Computed values

When a neutral Sr vacancy in SrMg2N2 (P4mm) (30-atom cell) is calculated with r2SCAN, the calculated widest band gap in the vicinity of the Fermi level is 1.193 eV and the calculated E_gap (HOMO-LUMO) is 0.089 eV.

When Hf2Nb2CN2 (Imm2) is calculated with HISS, the DOS within ~0.4 eV of E_F is 0.291 states/eV per atom.

When Y6In3O2 (101) (I4/mmm) (13.7 Å film) is calculated with PBEsol, the γ_surf is 1.0 J/m2.

We ran r2SCAN+rVV10 on V9Ir (010) (C2/m) (6.3 Å film) and found that its work function Φ is 5.0 eV.

When Cu4Zn2TiGeS8 (Pm) is calculated with HSE06, the V/N is 19 A^3/atom.

When the (110) surface of BaAu2Al3 (C2/m) (8.4 Å film) is calculated with MS0, the work function Φ is 3.3 eV.

We ran r2SCAN on LaYAgCu (P4mm) (remark: doubtful) and found that its Fermi-surface average of v_F is 4.214 10⁵ m/s.

We ran r2SCAN on a neutral Nb interstitial in YNbO4 (P2/c) (24-atom cell, from the pure elements) and found that its formation energy E_f is 3.1 eV.